DFT results

compound	symmetry	method	result
BiBaO2I	Cmcm	HSE06	maximum zone-centre phonon frequency ω_max of the modelled cell 542.4 cm⁻¹
AgCd3	Cmmm	MACE-MPA-0 (machine-learned potential)	maximum zone-centre phonon frequency ω_max of the modelled cell 140.7 cm⁻¹
CrGaNb2O8	C2/m	HSE06	maximum zone-centre phonon frequency ω_max of the modelled cell 936.3 cm⁻¹; largest local spin magnetic moment μ_spin 2.586 μ_B
Mg2Ca2AsSe2Cl	Imm2	PBEsol+D3	maximum zone-centre phonon frequency ω_max of the modelled cell 278.8 cm⁻¹; energy of mixing ΔE_mix (reference states: Ca4AsSe2Cl and Mg4AsSe2Cl, both in space group I4/mmm) 26.98 meV per atom
PbSbO2Br	P2_1/m	HSE06	maximum zone-centre phonon frequency ω_max of the modelled cell 596.3 cm⁻¹
Sr3CdC4N8	R-3m	r2SCAN	maximum zone-centre phonon frequency ω_max of the modelled cell 2102 cm⁻¹; energy of mixing ΔE_mix (reference states: CdCN2 and SrCN2, both in space group R-3m) 18.60 meV per atom
ordered Hf0.5Ti0.5SSe	P2/m	rVV10	maximum zone-centre phonon frequency ω_max of the modelled cell 310.3 cm⁻¹
CsLiSnBr6	P312	r2SCAN	maximum zone-centre phonon frequency ω_max of the modelled cell 255.3 cm⁻¹
Tl3La3S3TeSe2	Cm	HSE06	maximum zone-centre phonon frequency ω_max of the modelled cell 224.5 cm⁻¹; energy of mixing ΔE_mix (reference states: LaTlSSe and LaTlSTe, both in space group R3m) 2.601 meV per atom
Zr3SeS2	R32	LDA	maximum zone-centre phonon frequency ω_max of the modelled cell 326.7 cm⁻¹; energy of mixing ΔE_mix (reference states: ZrS and ZrSe, both in space group P-6m2) 20.63 meV per atom
Pt2Si2SO5	Cm	r2SCAN+rVV10	maximum zone-centre phonon frequency ω_max of the modelled cell 899.4 cm⁻¹
CoVSi	F-43m	PBEsol	maximum zone-centre phonon frequency ω_max of the modelled cell 414.0 cm⁻¹